Calculated properties

## tetragonal (P42/nmc) Hf0.5Zr0.5O2 with La on 6.25% of the cation sites and Ta on 6.25% of the cation sites, clamped to the polar phase's (001) plane at -2% biaxial strain, in its own lowest orientation, one quasi-random Hf14Zr14La2Ta2O64 cell
r²SCAN+rVV10 results
mean Bader charge of Zr: 2.69 e